{"compound": "copper (Cu)", "space_group": "Fm-3m, no. 225", "system": "cleavage fracture on a (111) plane decorated with Rh_Cu substitutional defects, Rh coverage 4.52 atoms nm⁻² or 1 per 4 primitive 1×1 cells, no net cell charge, cleavage through a 2.06 Å interlayer gap", "method": "r2SCAN meta-GGA", "unrelaxed cleavage energy at full separation [J/m²]": 3.271}
{"compound": "indium nitride (InN)", "space_group": "P63mc, no. 186", "system": "Sb_N at the (10-10) IDB* inversion domain boundary, q = 0", "method": "HSE06 on r2SCAN geometries", "remark": "not checked against measurements", "E_seg at the site nearest the fault plane, negative for binding [eV]": 0.176, "segregation energy at the lowest-energy site near the fault (negative = bound) [eV]": -0.026}